Simulation summary

Calculations on interstitial H near the HfO2/In-terminated InAs(001) interface (1.8 Å into the InAs from interface 1, the upper cation-terminated (001) face of InAs against HfO2, bonded to 1 O at charge +1, bonded to 1 In at charge -1) with HSE06 (remark: one site in one model) yield a net spin moment, q = 0 of 1 Bohr magnetons, a minimum bond length at the H atom (H–As bond), charge state 0 of 1.510 Å, a net atomic charge on the H atom from IAO population analysis, charge state 0 of 0.03 e and a maximum Hirshfeld spin moment on a single atom (In), charge state 0 of 0.33 Bohr magnetons.
Calculations on a regular Si atom (as a self-trapping site) near the interface of SiO2 on Si3N4 (layer: amorphous Si3N4, distance from interface 1: 2.4 Å, bonded atoms: 4 N) with HSE06 (remark: one site in one model) yield a net spin moment, q = 0 of 0.00 Bohr magnetons.
Calculations on P on Si's site with added H near the interface of nitrided SiO2 on the polar faces of 4H-SiC (depth 5.8 Å into 4H-SiC measured from interface 1, the (0001) Si face of 4H-SiC facing nitrided SiO2) with HSE06 (remark: one site in one model) yield a net spin moment, q = +1 of 1 Bohr magnetons and a maximum Hirshfeld spin moment on a single atom (P), charge state +1 of 0.37 Bohr magnetons.
With HSE06, we obtain for As vacancy close to the GaAs(110)/HfO2 interface (d = 7.1 Å from interface 1 on the GaAs side, upper GaAs (110) face contacting HfO2, 4×Ga coordination) (remark: one site in one model; the defect moves or rebonds away from this site) a net spin moment, q = -3 of 0.00 Bohr magnetons and a shortest Ga···Ga separation across the vacancy, charge state -3 of 2.40 Å.
With HSE06, we obtain for an O vacancy with added H and F near the interface of monoclinic HfO2(001) on amorphous SiO2 (at a depth of 0.2 Å in monoclinic HfO2 from interface 1) (remark: one site in one model) a net spin moment, q = -1 of 1 Bohr magnetons and a maximum Hirshfeld spin moment on a single atom (Si), charge state -1 of 0.63 Bohr magnetons.
With HSE06, we obtain for an O vacancy with extra NH, near the a-HfO2/a-In2O3 interface (2.4 Å deep in a-In2O3, measured from interface 1) (remark: one site in one model; the passivant doesn't stay bonded at the defect; the defect moves or rebonds away from this site) a net spin moment, q = +5 of 1 Bohr magnetons and a maximum Hirshfeld spin moment on a single atom (N), charge state +5 of 0.53 Bohr magnetons.
Calculations on H interstitial near Si3N4 on both polar faces of GaN (3.7 Å into GaN, measured from its Ga-face (0001) junction with Si3N4 (interface 1), N coordination 1 at defect charge +1, Ga coordination 2 at defect charge -1) with HSE06 (remark: one site in one model; its depth differs with its charge) yield a net spin moment, q = -1 of 0.00 Bohr magnetons, a minimum bond length at the H atom (H–Ga bond), charge state -1 of 1.704 Å and a net atomic charge on the H atom from IAO population analysis, charge state -1 of -0.23 e.
Calculations on a near-interface In vacancy at Al2O3 on In-terminated InP(001) (site 6.5 Å inside InP from interface 1, where the upper (001) face of InP, terminated by cations, meets Al2O3, with 4 P nearest neighbours) with HSE06 (remark: one site in one model; the defect moves or rebonds away from this site) yield a net spin moment, q = 0 of 1 Bohr magnetons, a shortest P···P separation across the vacancy, charge state 0 of 2.25 Å and a maximum Hirshfeld spin moment on a single atom (In), charge state 0 of 0.25 Bohr magnetons.